formula, space group, system, method, remark, Fermi-surface average of v_F [10⁵ m/s]
PdCoO₂ delafossite, -, -0.5% strain applied along the [112̄0] axis, PW91, -, 4.571
tetragonal TiO, #131, 10 GPa, LDA, -, 2.108
trigonal Hg₂AsCl, #156, -, LAK, doubtful, 3.177
LuIn3, Pm-3m, -, rSCAN, -, 8.365
ZnCuO2, P4mm, on the lattice of ZnSnO2, LDA, -, 4.960
cubic LiNi, #221, -, r2SCAN, doubtful, 4.429
WRuAgAl, F-43m, -, r²SCAN+rVV10, -, 3.056
rhombohedral Cd, #166, -, PBEsol, doubtful, 14.16